Computed values

Compound  System  Method  Remark  log₁₀ of the net reaction rate per surface site (s⁻¹) at 150 °C, side reactions ignored  log₁₀ of the net reaction rate per surface site (s⁻¹) at 250 °C, side reactions ignored  log₁₀ of the net reaction rate per surface site (s⁻¹) at 350 °C, side reactions ignored
amorphous SiO2 with 4.1 OH per 100 Å² of surface  reaction O-H* + Hf(OtBu)4 → O-Hf(OtBu)3* + tBuOH (Hf(OtBu)4 = tetrakis(tert-butoxo)hafnium) at a full inhibitor layer of butylphosphonic acid (bound by BuPO3H2 + OH* → PC4H10O3* + H2O; 3.4 per nm²), surface cell area 1.45 nm², p = 10 Pa  transition-state theory on rev-vdW-DF2//r²SCAN+rVV10  not checked against measurements; crowded by its periodic images; from a constrained structure, not a true saddle; one patch of a glass that a learned potential made; other bonds change too; the final products' energy is unknown; the slab has a lower form; with estimated vibrations  -85.6  -70.9  -60.8